Simulation summary

1. surface reaction IrI3* → IrI2* + I* on the Si-terminated IrSi(011) surface (axes b < a < c): rev-vdW-DF2 Ir-I separation at the saddle point for the dissociating bond 3.26 Å, TS imaginary mode frequency with a frozen slab (absolute value) 27 cm⁻¹, net Bader charge on the adsorbate in the activated complex -1.09 e, ZPE difference between transition state and initial state 0.00 eV